Simulation summary

| formula | symmetry | system | functional | result |
|---|---|---|---|---|
| monoclinic Sn4S7Se | Pm | substitutional phosphorus on the sulfur site (P_{S}) (site 5 of 5), with 14.3% phosphorus | PBE+D3(BJ) | lattice parameter a 5.335 Å; b lattice parameter 7.523 Å; lattice parameter c 6.499 Å; average nearest-neighbor distance at the 3-coordinate dopant site 2.607 Å; lattice volume change on a per-atom basis -5.184 % |
| rhombohedral Sn2SeTe | R-3m | substitutional arsenic on the selenium site (As_{Se}), 1 of 7 replaced | DFT-PBEsol | lattice parameter a 4.312 Å; lattice parameter c 21.25 Å; average nearest-neighbor distance at the 6-coordinate dopant site 2.894 Å; lattice volume change on a per-atom basis -0.325 % |
| monoclinic GaAl7As4Sb4 | Cm | - | DFT-r2SCAN | lattice parameter a 27.47 Å; b lattice parameter 4.196 Å; lattice parameter c 7.258 Å; interaxial angle β in the conventional cell 95.02 ° |
| trigonal Cd6SSe2Te3 | P3m1 | - | DFT-PBEsol | lattice parameter a 4.418 Å; lattice parameter c 21.67 Å |